First-principles data

crystal & symmetry & case & functional & remark & apparent carrier density from the size of the mean Hall coefficient at 295 K [×10²² cm⁻³] & Hall mobility at 295 K per nm of mean free path [cm²/(V s)] \\
\hline
tetragonal In4PbBi3 & I4/mcm & r2SCAN lattice parameters and atomic positions & HSE06 + Boltzmann transport with a constant mean free path & the same calculation in r2SCAN missed its lab check; without dispersion, so weakly bound layers or chains may lie too far apart; so anisotropic that a polycrystal's value can lie far from the mean & 0.644 & 4.12 \\
tetragonal Mo2N & - & r2SCAN lattice parameters and atomic positions & LAK + Boltzmann transport with a constant mean free path & the same calculation in r2SCAN missed its lab check; the lattice has imaginary phonons at 295 K in one or more functionals & 4.45 & 1.68 \\
orthorhombic ZrNiSi & Pnma & r2SCAN cell and atomic positions, with c > a > b & r2SCAN + Boltzmann transport with a constant mean free path & this method missed its lab check; the bands' parts of the mean Hall coefficient nearly cancel, so unequal scattering could change even its sign & 0.329 & 2.08 \\
orthorhombic SrCdGe & Pnma & r2SCAN cell and atomic positions, with c > a > b & r2SCAN + SOC + Boltzmann transport with a constant mean free path & the same calculation in r2SCAN missed its lab check; its Fermi surface is small, so slight doping could change this greatly; the mean Hall coefficient's sign depends on the scattering that is assumed & 0.146 & 2.55 \\